Computed values

Within PBEsol, θ-TaN (ε_biax = -3% in the (0001) plane, all other strains zero) is found to have a lowest optical phonon at the zone centre (negative if imaginary) of 581.1 cm⁻¹.
Al4P3Sb (space group No. 8) (cell parameters taken from Ga4P3Sb) was studied in r²SCAN, where its lowest optical phonon at the zone centre (negative if imaginary) equals 74.76 cm⁻¹.
Within PBE, Cu2O (space group Pn-3m) (+1.5% shear strain between [001] and [110]) is found to have a lowest optical phonon at the zone centre (negative if imaginary) of 69.03 cm⁻¹.
cubic InAs (space group No. 216) (ε_biax = -3% in the (001) plane, all other strains zero) was studied in GFN1-xTB (tight binding), where its lowest optical phonon at the zone centre (negative if imaginary) equals 254.4 cm⁻¹.
PbCrSTe (space group No. 160) was studied in MACE-MPA-0 (machine-learned potential) (remark: not the ground state; doubtful: it relaxed to a cell whose proportions differ from the given one's by over 8%), where its lowest optical phonon at the zone centre (negative if imaginary) equals 25.84 cm⁻¹.
Mg2CaSb2 (space group No. 164) was studied in RPBE, where its lowest optical phonon at the zone centre (negative if imaginary) equals 77.09 cm⁻¹.
In experiments on unstrained PbFCl (P4/nmm), the refractive index is 2.15 (single crystal, at 420 nm). Within LDA, PbFCl (space group F-43m) (on the lattice of BaFCl) is found to have a lowest optical phonon at the zone centre (negative if imaginary) of -84.98 cm⁻¹, a mean electronic relative permittivity of 4.007, a long-wavelength refractive index (mean over directions) of 2.002 and a birefringence (extraordinary less ordinary index) of 0.000.
chalcopyrite ZnSnAs2 (space group I-42d) (at 1.5 GPa) was studied in PBE, where its lowest optical phonon at the zone centre (negative if imaginary) equals 59.01 cm⁻¹.
SnSi5 (space group P3m1) (+1% biaxial strain in the (0001) plane, other dimensions held) was studied in PBE, where its lowest optical phonon at the zone centre (negative if imaginary) equals 68.10 cm⁻¹.
Within PET-MAD-S 1.6 (machine-learned potential), TaSi3C2Ge2 (space group No. 156) is found to have a lowest optical phonon at the zone centre (negative if imaginary) of 40.17 cm⁻¹.
NbTaK2O6 (space group No. 6) was studied in PBEsol, where its lowest optical phonon at the zone centre (negative if imaginary) equals -104.7 cm⁻¹.
Within PBEsol, ZnKCsSe2 (space group No. 115) is found to have a lowest optical phonon at the zone centre (negative if imaginary) of 33.92 cm⁻¹.
Within PET-OMat-S (machine-learned potential), Al3Cu2Ir (space group No. 123) is found to have a lowest optical phonon at the zone centre (negative if imaginary) of 96.99 cm⁻¹.
LiBeBi (space group P4/nmm) was studied in PET-OMat-S (machine-learned potential), where its lowest optical phonon at the zone centre (negative if imaginary) equals 22.61 cm⁻¹.
CsH2PO3Te (space group No. 8) was studied in MACE-MPA-0 (machine-learned potential), where its lowest optical phonon at the zone centre (negative if imaginary) equals 50.09 cm⁻¹.
MnMgTe2 (space group No. 164) was studied in LDA (remark: not the ground state; doubtful), where its lowest optical phonon at the zone centre (negative if imaginary) equals 97.29 cm⁻¹.